DFT results

Formula & Space group & Theory & Result & lab value \\
\hline
orthorhombic MgGaH$_5$ & Pnma, orthorhombic & r2SCAN & density 1.96 g/cm³; energy above competing phases 57 meV/atom; cohesive energy 2.38 eV/atom & - \\
Ta2N & P-31m & r²SCAN+rVV10 & density 15.76 g/cm³; energy above competing phases -113 meV/atom; cohesive energy 8.18 eV/atom; states at Fermi level 0.29 per eV per atom & Ta2N (P63/mmc): cohesive energy 7.98 eV per atom (atomization enthalpy at 298 K, thermochemical cycle); Ta2N (hexagonal): density 15.81 g/cm³ \\
triclinic PdIn$_{16}$Nb$_{15}$O$_{48}$ & P1, triclinic & r²SCAN+rVV10 & density 5.38 g/cm³; energy above competing phases 160 meV/atom; cohesive energy 5.79 eV/atom; states at Fermi level 0.06 per eV per atom & - \\
hematite (Fe$_2$O$_3$) & - & r²SCAN+U & density 5.23 g/cm³; energy above competing phases -110 meV/atom & density 5.24 g/cm³ (hexagonal) \\